KZnVF7 in Cmcm / PBE+U / magnetic moment per atom 0.10 μ_B/atom